DFT results

Q: What does HSE06 give for CaCu₃SiGe₃O₁₂ (#148)?
A: The theoretical band gap is 4.19 eV.

Q: What does r2SCAN give for Cu substituting for Au in Nb3Au2 (I4/mmm) (1 in 10)?
A: The substitution energy E_sub is 0.52 eV.

Q: What does vdW-DF3-opt2 give for ScNi₂B₂C (#139)?
A: The average DOS within approximately ±0.2 eV of the Fermi level is 0.531 states/eV per atom.

Q: What does MS1 give for In substituting for Al in UNi4Al (F-43m) (1 in 4) (remark: doubtful: the run may have ended in a false, metastable or unconverged electronic or spin state)?
A: The average DOS within approximately ±0.4 eV of the Fermi level is 1.624 states/eV per atom.

Q: What does HSE06 give for CrCdO₆I (#149) (remark: not the ground state)?
A: The theoretical maximum bandgap in the neighbourhood of the Fermi energy is 2.467 eV, the theoretical E_LUMO − E_HOMO is 2.467 eV and the largest atomic spin magnetic moment is 2.574 Bohr magnetons.

Task: estimate the PBEsol result for ScTi₃Co₄Ni₄ (#8).
Answer: average DOS within approximately ±0.4 eV of the Fermi level 1.241 states/eV per atom, spin polarization near the Fermi level -6.51 %, largest atomic spin magnetic moment 0.325 Bohr magnetons and ScTi₃Co₈–ScTi₃Ni₈ mixing energy (R3m endmembers as reference) 14.97 meV atom⁻¹

Task: estimate the AM05 result for a neutral vacant Ca site (Va_Ca) (site 2 of 2) in Ca₂YAgSe₄ (#10) (cell size N_atoms = 32).
Answer: theoretical maximum bandgap in the neighbourhood of the Fermi energy 0.367 eV and theoretical E_LUMO − E_HOMO 0.000 eV

Q: What does r2SCAN give for the (100) surface of BaCaGe (Pnma) (4.2 Å film)?
A: The theoretical band gap is 0.42 eV.